r2SCAN predicts that Ca3Cu2Ag4 in C2/m has an interband imaginary permittivity ε″ at 0.5 eV of 55, an interband imaginary permittivity ε″ at 0.75 eV of 30, an interband imaginary permittivity ε″ at 1 eV of 16, an interband imaginary permittivity ε″ at 1.25 eV of 20, an interband imaginary permittivity ε″ at 1.5 eV of 18 and an interband imaginary permittivity ε″ at 2 eV of 14.
r2SCAN gives CaNiGe2Si in I4mm an interband imaginary permittivity ε″ at 3 eV of 19 and an interband imaginary permittivity ε″ at 5 eV of 9.6.